Y2Ag2Zn in Immm, no spin by r²SCAN -> formation energy -0.3 eV/atom
V₆AuSi in Pm-3 by r²SCAN+rVV10 -> volume 13 Å³/atom
Bi2Te3-type In2Te3 in R-3m, (01-12) surface by r²SCAN+rVV10 (remark: perhaps lowered by a distortion) -> surface energy 0.3 J/m2
La₁₂Ni₆Hg in Im-3 by r²SCAN+rVV10 -> volume 27 Å³/atom
CsSrFe4As4 in P4/mmm by r²SCAN -> net magnetic moment 0.0 μB/atom
TiNbSbO₆ in P-1 by r²SCAN+U -> density 5.36 g/cm³, energy above competing phases 6 meV/atom
Ag₂MgGeSe₄ (101) surface in I-4 by r²SCAN (remark: may be polar) -> surface energy 0.4 J/m2
ScHfSn in P4/nmm by r²SCAN -> formation energy -0.6 eV/atom
Nb₃AlC₂ in P6₃/mmc, interstitial copper by GGA-PBEsol -> binding energy of one added Cu atom -0.60 eV, volume that one added Cu atom takes up 6.9 Å³, change of the cell's net moment with one Cu atom added 0.00 μB
TaS₅ in P2₁/m by rev-vdW-DF2 -> density 4.44 g/cm³, energy above competing phases 86 meV/atom, states at Fermi level 0.30 per eV per atom
Ca₈Ta₁₁SbO₃₈ (100) surface in P2 by r²SCAN -> surface energy 1.1 J/m2
Cd2Si2SbAs3 in C2 by r²SCAN+rVV10 -> shear modulus 31 GPa, Young's modulus 81 GPa
Zn₂SnSiP₄ in I-4 by r²SCAN+rVV10 -> share of the equilibrium shape on {001} 2.2 %
HfGe in Pnma, dilute Al solute by r²SCAN -> heat of solution of Al 0.09 eV, heat of solution of Al at saturation 0.44 eV, change of volume by one atom of Al 0.8 Å³
CaBiO₂Cl in P2₁/m by DD-RSH-CAM with spin-orbit coupling -> calculated excess of the least direct gap over the band gap by DD-RSH-CAM 0.44 eV
Sc₅SiTe₅ in C2/m by GGA-PBEsol -> bulk modulus 59 GPa
tetragonal BaWO₄ by derived from HSE06, and from the study of self-trapping (r²SCAN, with the carrier's self-interaction removed), with any spin-orbit correction -> calculated band gap, with any spin-orbit shift, less the depth of the self-trapped electron's level 3.87 eV
YGe3 in Cmcm, (021) surface by r²SCAN -> surface energy 0.9 J/m2
InGe₆Te₈ in R-3, compare: mixture by PBEsol against the same mixture relaxed again -> energy in PBEsol above the mixture of its competing phases 81 meV per atom
TbGeO3Cl in C2/m by r²SCAN -> volume 15 Å³/atom
Sc9As5O5 in P4/n by r²SCAN+rVV10 -> density 4.52 g/cm³, energy above competing phases 46 meV/atom, cohesive energy 6.08 eV/atom, states at Fermi level 0.25 per eV per atom
TlBO₃ in R-3c by HSE -> calculated least direct gap 2.86 eV, density 7.64 g/cm³, energy above competing phases -14 meV/atom
Hg₇Cd₈PtSe₈S₈ in P1, no spin by r²SCAN+rVV10 -> density 6.71 g/cm³, cohesive energy 2.57 eV/atom, states at Fermi level 0.01 per eV per atom
Tl₂CaSe₂ in R-3m, element: Se by r²SCAN+rVV10 -> energy of a vacancy of Se in a face 3.58 eV